Computed values

Task: estimate the ωB97M-V//r²SCAN+rVV10 result for MoO2Cl2 adsorbed on GaN(10-10), with one F on each top Ga and one H on each top N (coverage 1.01 per nm², reacted: MoO2FCl2 (with F from the surface, on F and Ga)) (remark: not checked against measurements; other products may be lower).
Answer: reactive adsorption energy from the gas (negative if exothermic) -1.19 eV

Q: What does r²SCAN+rVV10 give for Ta(NMe2)5 adsorbed on Ge(100)-(2×1), with one OH and one H on each dimer, and every OH on the same side of the row (coverage 0.78 per nm², reacted: split into TaC8H25N4O (with OH from the surface, unbound) and C2H6N (on Ge), 1 Ta-N bond opened) (remark: not checked against measurements; other products may be lower)?
A: The reactive adsorption energy from the gas (negative if exothermic) is -1.20 eV.

Q: What does r²SCAN+rVV10 give for Ta(NtBu)(NEt2)3 adsorbed on bare TiN(111), ending in Ti (coverage 0.68 per nm², reacted: split into TaC16H38N4 (on Ti) and H (on Ti), 2 C-H bonds opened and 1 Ta-H bond formed) (remark: this method missed its lab check; the slab's magnetism is unchecked; the slab's magnetism is probably much exaggerated; other products may be lower)?
A: The reactive adsorption energy from the gas (negative if exothermic) is -6.41 eV.

Task: estimate the ωB97M-V//r²SCAN+rVV10 result for Cl2/β-Si3N4(0001) (clean surface) (coverage 0.67 per nm², reacted: split into 2 × Cl (on Si), 1 Cl-Cl bond opened) (remark: not checked against measurements; the surface is metastable, as it has a lower form; other products may be lower).
Answer: reactive adsorption energy from the gas (negative if exothermic) -3.48 eV

Task: estimate the RPBE-D3//r²SCAN+rVV10 result for Hf(NMe2)4 adsorbed on hydroxylated monoclinic ZrO2(001), with 7.5 bridging OH per nm² (coverage 0.93 per nm², reacted: HfC8H26N4 (with H2 from the surface, on O)) (remark: not checked against measurements; other products may be lower).
Answer: reactive adsorption energy from the gas (negative if exothermic) -2.90 eV

Task: estimate the ωB97M-V//r²SCAN+rVV10 result for AsH3 on clean Si0.5Ge0.5(100), p(2×2) reconstruction with asymmetric (buckled) dimers (coverage 0.82 per nm², reacted: split into AsH2 (on Si) and H (on Si), 1 As-H bond opened) (remark: the same calculation in r2SCAN+rVV10 missed its lab check; one random arrangement of the alloy; other products may be lower).
Answer: reactive adsorption energy from the gas (negative if exothermic) -1.97 eV

Q: What does vdW-DF2 give for H2O2 on an otherwise clean Pt(111) surface (coverage 0.94 per nm², reacted: split into 2 × OH (on Pt), 1 O-O bond opened) (remark: the same calculation in r2SCAN+rVV10 missed its lab check; other products may be lower)?
A: The reactive adsorption energy from the gas (negative if exothermic) is -2.41 eV.

Task: estimate the HSE06-D3//r²SCAN+rVV10 result for Hf(NEtMe)4 adsorbed on hydroxylated bixbyite In2O3(111), with 3.4 bridging OH per nm² (coverage 0.56 per nm², reacted: HfC12H33N4 (with H from the surface, on O)) (remark: not checked against measurements; other products may be lower).
Answer: reactive adsorption energy from the gas (negative if exothermic) -2.30 eV

Q: What does HSE06-D3//r²SCAN+rVV10 give for trisilylamine adsorbed on chlorinated rutile TiO2(110), with 2.6 terminal Cl and 2.6 bridging Cl per nm² (coverage 0.87 per nm², reacted: split into Si2NH7 (unbound) and SiH2Cl (with Cl from the surface, on O), 1 Si-N and 1 Si-H bonds opened and 1 N-H bond formed) (remark: not checked against measurements; electrons probably enter the slab's conduction band, so it's sensitive to the cell and method; depends on the slab's thickness; other products may be lower)?
A: The reactive adsorption energy from the gas (negative if exothermic) is -1.92 eV.

Task: estimate the ωB97M-V//r²SCAN+rVV10 result for InMe3 adsorbed on GaAs(110), with one OH on each top Ga and one H on each top As (coverage 0.74 per nm², reacted: split into InC2H8O (with H2O from the surface, unbound) and CH3 (on Ga), 1 In-C bond opened) (remark: not checked against measurements; the surface is metastable, as it has a lower form; other products may be lower).
Answer: reactive adsorption energy from the gas (negative if exothermic) -1.66 eV